Compound	Symmetry	Case	Method	Remark	Result
zinc tungstate	-	free-standing 2D crystal, in-plane εxx = εyy = +1%	LDA	-	valence band maximum below the vacuum level 7.94 eV
Zr2VWS8	-	free-standing 2D crystal	LDA	not the ground state; doubtful	spin polarization P close to the Fermi level 24.00 %; largest atomic spin magnetic moment 0.789 μB
Zr2TiNiSi4	Pm	-	r²SCAN	-	density of states N(E) averaged over approximately EF ± 0.2 eV 0.425 states/eV per atom
Ga2AlAs3	Imm2	+2% biaxial strain in the (001) plane, other dimensions held	LDA	-	frequency of the lowest Γ-point optical mode (negative values denote imaginary frequencies) 78.11 cm^-1
PtCuAl3	P3m1	-	PET-OMAD-S (machine-learned potential)	-	frequency of the lowest Γ-point optical mode (negative values denote imaginary frequencies) 109.2 cm^-1
Pt2SSe	P-6m2	lattice parameters set to Ni2SSe values	MACE-MPA-0 (machine-learned potential)	without LO-TO splitting	highest phonon wavenumber at q = 0 (without LO–TO splitting) 274 cm^-1
PbZnS2	P6_3mc	lattice parameters set to PbZnSe2 values	HSE06@PBE	-	calculated min. direct gap 2.034 eV
InScMn2O6	P-3m1	(0001)-plane biaxial strain: -2.4%	PBEsol	-	density of states N(E) averaged over approximately EF ± 0.2 eV 0.144 states/eV per atom; spin polarization P close to the Fermi level -34.32 %; largest atomic spin magnetic moment 3.282 μB; ΔE vs. the undeformed cell 13.34 meV/atom; average in-plane stress (σxx + σyy)/2 (tensile > 0) -7.741 GPa